At the PBEsol on HSE06 geometries level, the Ga-vacancy pair (GaTi–VO) in rutile titania (space group P42/mnm, #136) (charge +2, spin 1/2, about C1 symmetry, nucleus: Ti with 6 O at 1.90 to 2.01 Å, 4.44 Å from the atom with the most spin) shows an isotropic hyperfine parameter a for ⁴⁷Ti of -0.68 MHz, a ⁴⁷Ti anisotropic hyperfine coupling b (A∥ = a + 2b) of -0.16 MHz, an e²qQ/h of ⁴⁷Ti of -13.6 MHz and a spin-up minus spin-down electron count in the atom's Voronoi cell of -0.001 electrons. At the harmonic transition-state theory on r²SCAN+rVV10//rev-vdW-DF2 level, the reaction WO2Cl2* + Si* → WO2Cl* + SiCl* on Si-terminated tetragonal WSi2(112) precovered with 12.9 O per nm² (1.24 nm² cell) (remark: the same calculation in rev-vdW-DF2 missed its lab check on clean surfaces' barriers; the surface itself rearranges; the layer rearranges into a higher form than its reference, and a lower one may exist; an adsorbed state may be short-lived; the barrier may be far too high, as the path may not begin at the reactant's lowest pose; may include a further rebuilding of the surface; only an estimate, as no saddle converged) shows a log10 of the reverse rate constant in s⁻¹ at 300 °C, per site at unit coverages of -27.3. At the r2SCAN meta-GGA level, interstitial Ru (Ru_i) in 4H-silicon carbide (net spin 0 μB at charge +2 and 1 μB at charge +1) shows an offset ΔQ of the potential energy curve minima for charge states +2 and +1 of 0.91 amu^½ Å and a maximum atomic displacement between charge states +2 and +1 of 0.08 Å. At the rev-vdW-DF2 + harmonic transition-state theory level, inward diffusion of Si at the N-terminated ε-TaN(10-11) surface (1.2 Si atoms/nm², from its most stable site on the surface to that 2.15 to 4.3 Å deep) (remark: not checked against measurements; the saddle leads to a state with a displaced host atom) shows a log₁₀ rate constant (s⁻¹) at 200 °C of -78.7, a log₁₀ rate constant (s⁻¹) at 300 °C of -62.9 and a log₁₀ rate constant (s⁻¹) at 400 °C of -51.7. According to r²SCAN on r²SCAN+rVV10 geometries, the adsorbed product of the step O-VO(OiPr)2* + H2O → O-V(OH)2(OiPr)2* (earlier: VO(OiPr)3 binds at O-H and loses OiPr as iPrOH) on OH-terminated α-cristobalite SiO2(101) bearing 4.9 single Si–OH groups per square nanometer (coverage 0.61 per nm²) (remark: the product may have lower forms) has a vacuum-level shift upon adsorption (vs. the adsorbate-free surface) of -0.43 eV. At the ωB97M-V//r²SCAN+rVV10 level, the reaction H* + H* → H2(g) (recombinative desorption) at two bonded surface atoms (Ga-H and Bi-H) on otherwise uncovered (110) surface of GaAs (1.35 nm² cell) (remark: r2SCAN+rVV10 missed its lab check on barriers) shows an activation energy barrier (E_a) of 0.95 eV and a barrier for the back reaction of the adsorbed products of 1.45 eV. At the TASK level, H interstitial close to the Si(001)/Si2N2O interface (1.0 Å into the Si from interface 1, bonded to 1 Si at charge +1, bonded to 1 Si at charge -1) (remark: one site in one model; includes a wider rearrangement of the stack; its depth differs with its charge; the same calculation in HSE06 missed its lab check) shows a disproportionation energy U_eff for 2 D^q → D^(q+1) + D^(q−1), q = 0 of -2.17 eV. According to r²SCAN+rVV10, a short-circuited Ru(0001)/wurtzite Al0.67Sc0.33N(0001)/Ru(0001) capacitor (8 cation planes thick, ordered alloy with zigzag chains of the rarer cation, hcp Ru strained to fit the film, abrupt single-domain model, polarized from bottom to top, with one N moved from the film's outermost layer into the electrode at the bottom interface, one per 83 Å², neutral cell, planes counted from the interface that the polarization points away from) (remark: not checked against measurements) has an average atoms-in-molecules (AIM) charge per cation in cation layer 7 of 2.22 e and an average atoms-in-molecules (AIM) charge per cation in cation layer 8 of 2.12 e.